Simulation summary

HISS predicts that Si on C's site near the interface of SiO2 on 4H-SiC(11-20) (0.3 Å into the 4H-SiC from interface 2, at a site bonded to 1 O + 3 Si, Fermi level at the VBM of 4H-SiC, against Si and graphite) (remark: one site in one model; not checked against measurements) has an E_form(q = +1) of -0.33 eV and an E_form(q = 0) of 1.26 eV. r2SCAN + a Boltzmann size-effect model predicts that L21 AlTiCu2 ((001) top surface, current along [110], single crystal with fully diffuse surfaces) (remark: not checked against measurements; its bulk resistivity comes from a calculation that missed its lab check) has a line resistivity at 295 K (5 nm CD, aspect ratio 1) of 40.2 μΩ-cm, a line resistivity at 295 K (10 nm CD, aspect ratio 1) of 27.0 μΩ-cm and a line resistivity at 295 K (20 nm CD, aspect ratio 1) of 20.7 μΩ-cm. HSE06 hybrid DFT gives a silicon substitutional on nitrogen in wurtzite AlN (charge -1) an on-site force constant of Si along the softest direction of 22.8 eV/Å², an intermediate principal on-site spring constant k_mid of silicon of 24.0 eV/Å² and a largest eigenvalue of the on-site force-constant matrix of Si of 24.0 eV/Å². harmonic transition-state theory on rev-vdW-DF2 predicts that SiH4* → SiH3* + H* on Rh(111) precovered with 4.0 Cl/nm² (1.01 nm² cell) (remark: this method missed its lab check on clean surfaces' barriers; any barrier to entering the layer is left out; no saddle was found on the path; further bonds break past the saddle) has a log10 of the reactive sticking probability at 300 °C, assuming no blocking by the layer of 0.0. harmonic transition-state theory on rev-vdW-DF2 predicts that the reaction AlHCl* → AlH* + Cl* on Co(0001) (remark: this method missed its lab check on barriers; the saddle is mainly another motion than the bond's breaking) has a base-10 logarithm of the forward reaction rate constant in s⁻¹ at 200 °C of 12.2, a base-10 logarithm of the forward reaction rate constant in s⁻¹ at 300 °C of 12.2, a base-10 logarithm of the forward reaction rate constant in s⁻¹ at 400 °C of 12.2 and a log10 of the backward rate constant in site⁻¹ s⁻¹ at 300 °C and unit coverages of 10.3. transition-state theory on r2SCAN on r2SCAN+rVV10 geometries predicts that one H2O molecule in phosphosilicate glass (PSG) with P:Si = 1:8 (Si32P4O74 model) (remark: not checked against measurements; the glass is a bond-switching model; may hold only below about 10^4 Pa; uncertain by an order of magnitude or more; a real film may be far more permeable; in some cells a lower path may be missing, or one of the path's saddles is unconfirmed, so the barrier may be too low) has a log10 P (P in mol m⁻¹ s⁻¹ Pa⁻¹, dilute gas, 25 °C, median of 5 cells) of -22.8. CCSD(T)//PBE0-D3(BJ) predicts that the gas-phase reaction SiCl3N(C(CH3)(NCH3))(CH3) → SiCl3N(C(CH3)(N))(CH3) + CH3 (remark: not checked against measurements) has a heat of reaction, ΔH, at 298 K of 346.2 kJ mol⁻¹. r2SCAN-D4/SMD//B3LYP-D4 predicts that MoO2(OH)–OMoO2OH + H3O⁺(aq) (Mo–O acid hydrolysis, MoO3 cluster model) (3 further explicit waters, etchant at 1 mol/L, hydrolysis) (remark: this method missed its lab check; the change with temperature is unreliable; rough, as its top isn't a saddle; probably too high, as the hydronium must stay beside the bond; the metal has fewer neighbors than in many solids, so may react far more easily than its film; the metal may hold too few waters; ωB97M-V's barriers on metals are below measured ones; forms with a further bridge, which can be much lower, were left out) has a lg(k/s⁻¹) per bond from Eyring theory at 80 °C and c(etchant) = 1 mol/L of 3.9 and a lg(k/s⁻¹) per bond from Eyring theory at 160 °C and c(etchant) = 1 mol/L of 3.5. scalar-relativistic PBE0 predicts that an isolated pair of neutral C and Zn atoms (lowest electronic state found, classical scattering by the repulsive part of the potential, by centre-of-mass energy) (remark: not checked against measurements) has an elastic momentum-transfer cross section Q_m at 100 eV of 2.03 Å², an elastic momentum-transfer cross section Q_m at 300 eV of 1.12 Å², an elastic momentum-transfer cross section Q_m at 1000 eV of 0.533 Å² and an elastic momentum-transfer cross section Q_m at 3000 eV of 0.220 Å². DD-r2SCAN predicts that a sulfur substitutional on oxygen in periclase (MgO) (net spin 0 μB at charge +4 and 1 μB at charge +3) (remark: a lower electronic state was found; one charge is never the lowest (negative U); an unsure charge correction; one vibration describes it poorly; such values missed their lab check) has a Huang–Rhys factor in charge state +4, starting from the geometry of charge state +3 of 86, a 1D effective phonon energy ħΩ, charge +4, +4/+3 CCD of 42 meV, a Huang–Rhys factor in charge state +3, starting from the geometry of charge state +4 of 110, a 1D effective phonon energy ħΩ, charge +3, +4/+3 CCD of 26 meV and a luminescence band width at 0 K for capture of an electron by the defect with charge +4 of 0.65 eV. r2SCAN meta-GGA gives a Zn atom (bonded to 4 O; 3.92 Å from the defect) at an O vacancy holding two H (charge +2; as one H on metal and a hydroxyl; the missing O was bonded to 2 In and 2 Zn; nearest metals In at 2.2 Å, In at 2.6 Å, Zn at 2.7 Å, Zn at 3.0 Å and In at 3.8 Å) in a-In–Ga–Zn–O with cation ratio In:Ga:Zn = 2:1:2 (remark: not checked against measurements; a learned potential made the glass; the structure isn't a minimum in HSE06; without the cell's charged background, about 0.2 eV higher per unit of positive charge; with the core hole its sign may differ) a Zn 1s XPS binding energy shift (initial-state approximation) referenced to the mean of all Zn sites in the defect-free film of -0.63 eV and an initial-state Zn 1s core-level binding energy shift relative to the same atom in the defect-free structure of -0.17 eV. DD-r2SCAN predicts that Ti on Si's site in diamond cubic Si in Fd-3m (in its lowest form at each charge) has a lowest eigenvalue of the elastic dipole tensor in charge state -1, with the Fermi level at the VBM (positive for lattice expansion) of 4.9 eV, a middle of the three eigenvalues of the elastic dipole P, charge state q = -1, Fermi level pinned at the VBM, P > 0 for expansion of 4.9 eV and a largest eigenvalue of the defect force-dipole tensor at charge -1, with the Fermi level at the valence band edge (positive when the defect expands the lattice) of 8.0 eV. r2SCAN meta-GGA predicts that a free-standing 1.86 nm thick (100) film of NiAl intermetallic in Pm-3m, #221 (13 atomic layers, both faces Al-terminated) has a density of states at the Fermi level of 0.450 states/(eV atom). RPBE on r2SCAN+rVV10 geometries predicts that single cesium adatom on suspended monolayer TiS2 (1T polytype) without defects (remark: the same calculation in r2SCAN+rVV10 missed its lab check) has a binding energy at the most stable site, relative to the free atom (positive = bound) of 3.01 eV and a saddle-point energy for permeation relative to the free atom of 4.31 eV. LAK on r2SCAN geometries gives an O atom (bonded to 1 In, 1 Ga and 1 Zn; 3.70 Å from the defect) at an O vacancy (charge +2; the missing O was bonded to 2 In and 2 Zn; nearest metals Zn at 2.3 Å, In at 2.5 Å, Zn at 2.6 Å, In at 3.1 Å and In at 3.3 Å) in a-In–Ga–Zn–O with cation ratio In:Ga:Zn = 4:2:3 (remark: such values missed their lab check; a learned potential made the glass) a C_Q (e²qQ/h) of ¹⁷O of 3.88 MHz. r2SCAN + T-matrix and Boltzmann transport gives a tin substitutional on zinc in wurtzite ZnO (charge +2, no free-carrier scattering, 1e20 defects/cm³) (remark: this method missed its lab check on dopants that give free carriers; the change in the bonds probably reaches beyond the atoms calculated; the longest shear waves are probably too slow) a mean phonon-defect scattering rate at 0.5 THz (mass perturbation only) of 0.0085 ns⁻¹ and a mean phonon-defect scattering rate at 1 THz (mass perturbation only) of 0.14 ns⁻¹. ωB97X-D3(BJ) predicts that the WOF4 + BH3 → WH(O)F3 + BH2F TS (ligand exchange, gas phase) (singlet path, step 2 of 2) has an imaginary frequency magnitude of 86 cm-1 and a Hirshfeld group charge Q of the atoms originating from the first reactant of -0.09 e. PBEsol on r2SCAN+rVV10 geometries gives a cubic HfO2 (111) slab model (space group P-43m, 5 cation layers, no substrate) (bare, held to its symmetry) (remark: not checked against measurements) a bulk energy difference ΔE, parent phase minus monoclinic (P21/c) phase of 155.8 meV per cation. a collision-limit estimate on r2SCAN-D4//PBE0-D3(BJ) with Lindemann falloff predicts that the gas-phase reaction RuCl4 → RuCl3 + Cl (remark: not checked against measurements; a ground state's spin is unsure; the products need a change of spin) has an upper bound on the rate constant as log10(k/s⁻¹), 300 °C, 100 Pa N2 of -7.9. binary-encounter-Bethe (BEB) theory on Hartree-Fock orbitals with an ωB97M-V threshold gives gaseous SiCl(NMe2) (name: chloro(dimethylamido)silicon) (remark: not checked against measurements) a maximum total electron-impact ionization cross section of 13.8 Å² and an electron energy at the peak of the ionisation cross section of 70 eV. PBE0-D3(BJ)//ωB97X-D3(BJ) predicts that the gas-phase dissociative ionization e⁻ + SnMe2F2 → SnMeF2 + CH3⁺ + 2 e⁻ (remark: not checked against measurements) has a thermochemical threshold at 0 K of 12.84 eV. ωB97X-D3(BJ) predicts that the gas-phase addition MoO2I2 + NH3 → Mo(NH2O)(OH)I2 has a q_Hirshfeld(Mo) in the product of 0.57 e and a q_Hirshfeld(N) in the product of -0.10 e. ωB97M-V//ωB97X-D3(BJ) predicts that gaseous RuBr2(CO)4 (name: dibromotetracarbonylruthenium) (remark: not checked against measurements) has a vertical ionization potential of 9.19 eV, an IP_ad of 8.62 eV, an E(neutral) − E(anion) with both at the neutral equilibrium geometry of 0.78 eV, an adiabatic electron affinity (anion is a weakly bound complex of fragments) of 1.69 eV and a vertical photodetachment energy of the anion (loosely associated fragments) of 3.22 eV. HSE06 at r2SCAN's lattice gives C on O's site next to C on O's site in bixbyite In2O3 in Ia-3 (charge +2, C2 symmetry, local vibrational mode: the only one, mainly a stretch of C-C) (remark: its lab check passed, but had no case like this) a vibrational frequency in the harmonic approximation of 1939 cm-1.